Calculated properties

When a substitutional tungsten impurity at the tantalum site ($\mathrm{W_{Ta}}$) in Li$_{2}$TaNbO$_{6}$ [R3, no. 146] (1 out of 4) is calculated with PBEsol, the lattice parameter a is 5.142 Å, the unit cell dimension c is 13.76 Å, the ⟨d⟩ from the doped site to its 6 NNs is 1.942 Å and the per-atom volume change ΔV/V$_{0}$ is -0.107 %.

We ran PBE on a film, in (010) orientation, of NbWSi$_{4}$ (~12 Å slab cut parallel to the {001} planes of the tetragonal parent structure) and found that its lattice parameter a is 4.603 Å, its lattice constant b is 4.603 Å, its average nearest-neighbour interatomic distance is 2.576 Å and its thickness between the outermost atoms is 10.43 Å.